DFT results

compound, theory, VBM of the film relative to the substrate [eV], CBM of the film relative to the substrate [eV], lab value
SiO2(001) (I-42d)/BaS3(001) (P-42_1m) heterojunction, r²SCAN+rVV10 with HSE06 band edges, -3.78, 1.60, -
GaAs(100) (F-43m)/Al2O3(100) (C2/m) heterojunction, r²SCAN+rVV10 with HSE06 band edges, 4.02, -1.31, "the interface of GaAs with Al2O3: valence band offset = 3.67 eV (GaAs's edge is the higher, film, HR-XPS core-level), conduction band offset = 2.09 eV (Al2O3's edge is the higher, (100) face, ALD film on S-passivated n-GaAs, XPS and energy loss)"
"Fm-3m NaCl(110) on P63/mmc LiO(0001), fit 2", r²SCAN+rVV10 with HSE06 band edges, -1.80, 0.523, -
Fm-3m SrF2(111) on Fddd RuGa2(001), r²SCAN+rVV10 with HSE06 band edges, -6.13, 2.36, -